Crystal; Theory; Remark; Result
amorphous Sb18Ge16As15Te51; r2SCAN with HSE06's shift; "a learned potential made the glass; this method failed a lab check: Tauc gap, between like materials"; theoretical Tauc gap 0.656 eV
amorphous Ga–Ge–Se (12 at.% Ga, 40 at.% Ge and 48 at.% Se); a learned potential; -; "specific mass 4.733 g/cm^3; number density n 37.84 atoms/nm³; average coordination number 3.192"